HSE06 at r2SCAN's lattice predicts that As on Ga's site next to C on As's site in zinc-blende GaAs (space group F-43m) (charge 0, C3v symmetry) has a length of the C–As bond at the defect center in a supercell of 64 lattice sites with single-k-point sampling of 2.053 Å.